Calculated properties

PBEsol predicts that a (110) slab of MgCa2Sr2 in I4/mmm, tetragonal (11.7 Å film) has an electronic density of states near the Fermi level (within about 0.2 eV) of 1.156 states/eV per atom. r2SCAN+D3(BJ)+SOC predicts that the (101) surface of Au2Zn2In in I4/mmm (10.7 Å film) has an electronic density of states near the Fermi level (within about 0.2 eV) of 0.274 states/eV per atom. PBEsol gives the (110) surface of Ni5CuAl4 in P4/mmm (6.1 Å film) an electronic density of states near the Fermi level (within about 0.2 eV) of 0.593 states/eV per atom. r²SCAN gives a (110) slab of SnRuSc2 in P4/mmm, tetragonal (9.1 Å film) (remark: doubtful) an electronic density of states near the Fermi level (within about 0.2 eV) of 0.758 states/eV per atom. r²SCAN gives a (110) slab of InCuPdHf in F-43m, cubic (9.1 Å film) an electronic density of states near the Fermi level (within about 0.2 eV) of 0.530 states/eV per atom. HSE06 gives the (110) surface of Mg3ZrAu2 in Pmc21 (4.0 Å film) (remark: doubtful) an electronic density of states near the Fermi level (within about 0.2 eV) of 0.701 states/eV per atom. PBEsol gives Zn8Ta in I4/mmm, tetragonal an electronic density of states near the Fermi level (within about 0.2 eV) of 0.392 states/eV per atom. r²SCAN predicts that a (111) slab of Rh3Nb in Pm-3m, cubic (11.1 Å film) has an electronic density of states near the Fermi level (within about 0.2 eV) of 0.846 states/eV per atom.